B2 AlPd (space group Pm$\bar{3}$m), Pt$_\text{Al}$, 1 in 16 by MACE-MPA-0 (machine-learned potential) => substitution energy 0.47 eV
Al$_6$Fe$_5$ (space group C2/m), Cr$_\text{Fe}$ (8-fold site), 1 in 15 by MACE-MPA-0 (machine-learned potential) => substitution energy 0.96 eV